First-principles data

Ba7SrPb2Te10 (space group No. 38); GGA-PBEsol (remark: doubtful: the cell and its end members may not have kept one structure); formation energy referenced to the I4/mmm phases of Sr4PbTe5 and Ba4PbTe5 6.391 meV/atom